At the r2SCAN+rVV10 level, ordered CuIn₀.₅Ga₀.₅S₂ [I4̄] shows a net magnetic moment μ of 0.00 μ_B/atom. According to r2SCAN, CrErF₆ [Fm3̄m] (remark: 4f moments left out; the magnetic order is undecided) has a net magnetic moment μ of 0.38 μ_B/atom. According to r2SCAN, BaGaSi5O2N7 [P1] has a net magnetic moment μ of 0.00 μ_B/atom. According to r2SCAN, Al₂CNOSc [R3̄m] has a net magnetic moment μ of 0.00 μ_B/atom. At the r2SCAN level, O₈SnZr₃ [P4̄3m] shows a net magnetic moment μ of 0.00 μ_B/atom. At the r2SCAN level, MnO₇Sr₃Ti [Cmcm] shows a net magnetic moment μ of 0.00 μ_B/atom. According to r2SCAN, O₂SeSm₂ [P3̄m1] (remark: 4f moments left out) has a net magnetic moment μ of 0.00 μ_B/atom. According to r2SCAN, AlBS₄Zn [I4̄] has a net magnetic moment μ of 0.00 μ_B/atom.